Computed values

Crystal  System  Method  Remark  Initial-state La 3d binding-energy shift from the perfect crystal (one atom 5.1 Å from the defect's centre) [eV]  Initial-state La 3d binding-energy shift from the perfect crystal (one atom 5.4 Å from the defect's centre) [eV]
hexagonal lanthana  Sr–Hf complex (SrLa–HfLa), defect charge -2, O site with CN = 4, host d(O–La) = 2.37–2.45 Å  DFT-r2SCAN  such values missed their lab check, which had only other elements  -0.39  -0.38